Task: estimate the r2SCAN with HSE06 band edges result for a chromium-on-gallium substitution (Cr(Ga)) in Ga₂O₉Y₄ (space group P2₁/c) (site 4e at 0.45 0.17 0.12, in the growth that favours it most).
Answer: E_form at the VBM (q = +3) -5.00 eV, E_form at the VBM (q = +2) -3.90 eV, E_form at the VBM (q = +1) -2.13 eV, E_form at the VBM (q = 0) 1.37 eV, E_form at the VBM (q = -1) 5.66 eV and E_form at the VBM (q = -2) 9.96 eV